Simulation summary

With rev-vdW-DF2, we obtain for the reaction cyclo[C(CH2CH3)CH2CH2CHCH]* → EtCpH* + H* on Al/Ru-terminated RuAl(110) (EtCpH: 1-ethylcyclopentadiene) (remark: not checked against measurements) a reaction energy with each species adsorbed separately of -0.41 eV.
Calculations on decomposition of SiH₃CH₃* to CH₃* + SiH₃* on C54-structured TiSi₂(111) with Si termination and a precoverage of 4.4 CH₃CH(CH₃)O/nm² (1.36 nm² cell) with optB88-vdW//rev-vdW-DF2 (remark: the same calculation in rev-vdW-DF2 missed its lab check on clean surfaces' barriers; the surface itself rearranges; the layer rearranges into a higher form than its reference, and a lower one may exist; an adsorbed state may be short-lived; the layer has a lower arrangement that the search missed; counts from the reactant's rearranged layer; the top may be too high, as its layer is in a higher form than the reactant's; the search may have missed a lower arrangement of the layer) yield an E_a of the reverse step, with the products adsorbed apart as the reference of 1.03 eV.
With rev-vdW-DF2, we obtain for HCO adsorbed on Mo(110) precovered with 1.8 CH2CHCHCH2 per nm² (1.12 nm² cell) (remark: the layer has a lower arrangement that the search missed) a shortest interfacial C–Mo bond, adsorbate C to surface Mo of 2.14 Å, a shortest interfacial O–Mo bond, adsorbate O to surface Mo of 2.09 Å, a C–H bond distance in the adsorbate of 1.10 Å and a C–O bond distance in the adsorbate of 1.43 Å.
With B2GP-PLYP-D3(BJ)//ωB97X-D3(BJ), we obtain for the gas-phase ion-pair formation e⁻ + SbMe2Ph → SbMe2⁺ + Ph⁻ + e⁻ (remark: not checked against measurements) a minimum energy thermochemically required for the reaction at 0 K of 9.44 eV.
Calculations on the C_O-Y_Al complex in sapphire (Al₂O₃) (charge -1, spin 1/2, about C1 symmetry, nucleus: O with 4 Al at 1.85 to 1.96 Å, 2.65 Å from the atom with the most spin) with r2SCAN on HSE06 geometries yield an oxygen-17 quadrupole coupling constant (QCC) of 2.01 MHz and an atomic spin population (Voronoi partitioning) of 0.030 electrons.
Calculations on an O atom (bonded to C and Ti) of intact adsorbed Ti(OiPr)4 on bare NiSi(010), in the setting Pnma, whose b is the shortest axis (coverage 0.44 per nm²) with PBEsol ΔSCF on r2SCAN+rVV10 geometries (remark: not checked against measurements; the thin slab distorts; the surface is metastable, as it has a lower form; partly dissociated, with a bond stretched by over 18%) yield a core-level O 1s binding-energy shift (relative to O bonded to C and Ti in gaseous Ti(OiPr)4, after adding the adsorbate-free surface's work function) of 0.18 eV.
Calculations on interstitial W in zinc-blende BP in F-43m (neutral, 1e20 defects/cm³) with r2SCAN + T-matrix and Boltzmann transport (remark: this method missed its lab check; rough, as a distortion around the defect is nearly unstable; its structure depends on the supercell's size) yield an average rate of phonon scattering by defects at 1.5 THz from bond-stiffness changes alone of 4.1 ns⁻¹, an average rate of phonon scattering by defects at 2 THz from bond-stiffness changes alone of 21 ns⁻¹, an average rate of phonon scattering by defects at 3 THz from bond-stiffness changes alone of 680 ns⁻¹, an average rate of phonon scattering by defects at 4 THz from bond-stiffness changes alone of 250 ns⁻¹, an average rate of phonon scattering by defects at 6 THz from bond-stiffness changes alone of 220 ns⁻¹ and an average rate of phonon scattering by defects at 8 THz from bond-stiffness changes alone of 200 ns⁻¹.
With HISS, we obtain for the Ga_Si-Sn_Si complex in diamond cubic Si in Fd3̄m (net spin 0 μB at charge +1 and 1 μB at charge 0) (remark: one charge would lose its carrier to a band) a ΔQ in the one-dimensional configuration coordinate diagram (+1/0) of 1.64 amu^½ Å and a maximum ionic displacement between the +1 and 0 charge states of 0.11 Å.
With HSE06 on r2SCAN geometries, we obtain for a Zn atom (bonded to 5 O; 3.94 Å from the defect) at an O vacancy (charge 0; the missing O was bonded to 1 Ga and 3 Zn; nearest metals Ga at 1.4 Å, Zn at 1.6 Å, Zn at 2.2 Å, Zn at 2.3 Å and Zn at 3.2 Å) in amorphous gallium zinc oxide with an atomic Ga:Zn ratio of 1:2 (remark: such values missed their lab check; a learned potential made the glass) an electric quadrupole interaction constant C_Q(⁶⁷Zn) of 26.1 MHz.
Calculations on N-terminated ε-TaN(101̄1) with In in place of one N atom 2.4 Å below the surface with r2SCAN+rVV10 on rescaled rev-vdW-DF2 geometries (remark: the same calculation in rev-vdW-DF2 missed its lab check on pure metals; metastable, as a structure with a displaced host atom lies over 1 eV lower) yield an E_subst(In_N), chemical potentials μ_In = μ(InH₃, gas) − 3/2 μ(H₂) and μ_N = μ(NH₃, gas) − 3/2 μ(H₂) of 8.07 eV.
Calculations on the aqueous complexation reaction [Ti(H₂O)₆]³⁺ + HPO₄²⁻ = [Ti(H₂PO₄)(OH)(H₂O)₄]⁺ + H₂O (ligand, in any protonation state: phosphate) with LC-ωPBE-D3(BJ)/SMD//B3LYP-D4 with no outer waters (remark: the same calculation in ωB97M-V/SMD missed its lab check; the method's mean absolute error on like measurements is 10.4 log units) yield a base-10 logarithm of the binding constant K at 25 °C of 25.1.
With r2SCAN+rVV10, we obtain for the ligand transfer F* + Ga(CH3)3 → CH3* + GaF(CH3)2, which hands CH3 to a top Ga atom (originally bonded to 5 F) on GaF₃(011̄2) surface at its five-coordinated site (2.01 nm² cell) (remark: this method missed its lab check on barriers; a more strongly bound state lies off this path; no saddle was found) a highest overall barrier between any state and a later state, with the desorption step counted of 2.30 eV.
Calculations on the etch step *OH + *OH → *O + H2O(g) (H2O forming from OH and a neighbouring OH; once the site has reacted with 2 HF) on bare (110) surface of rutile GeO₂ (1.07 nm² cell) with HSE06-D3(BJ)//r2SCAN+rVV10 (remark: sensitive to the slab's thickness) yield a calculated electronic gap of the thin slab model at the TS geometry, counting surface states of 3.56 eV, a calculated E_g (thin slab with surface states, after the step, any gaseous product desorbed) of 3.47 eV, a slab HOMO energy vs. vacuum after reaction, with any gas-phase product removed of -9.68 eV and a lowest unoccupied energy level of the slab relative to vacuum after the reaction step and removal of any gaseous product of -6.21 eV.
Calculations on F-adsorbed Au(100) (θ = 23.8 F/nm², initially adsorbate-free surface) (1.34 nm² cell) with r2SCAN+rVV10 (remark: a rebuilt layer, which a real surface needn't reach) yield a mean Bader atomic charge q_B of added F bonded to 2 neighboring Au, one or more of them over 0.6 Å higher than the F of -0.59 e and an average d(F–Au) (added F bound to 2 Au, one or more of which sit over 0.6 Å above it) of 2.148 Å.
With rev-vdW-DF2, we obtain for AlH₃ adsorbed on Ta-precovered (17.9 nm⁻²) Al-terminated Al₃Ta(110) (1.4 nm² cell) (remark: an adsorbed state may be short-lived) a sum of net atomic Bader charges over the adsorbate of -0.61 e, a Δφ on adsorption of 0.07 eV and a highest adsorbate normal-mode frequency (harmonic approximation) of 1348 cm⁻¹.
With DFT (r2SCAN), we obtain for GaAlAs2 (P-4m2) with Cd on 12.5% of the Ga sites (1.4×10²¹ cm⁻³) (ordered alloy, periodic array of neutral dopants, at the undoped r2SCAN lattice, no spin-orbit coupling) (remark: the same calculation in HSE06 missed its lab check) a shift of the absorption edge to higher energy of 0.394 eV, a hole optical mass of 0.544 m_e and a Drude plasma frequency of 1.86 eV.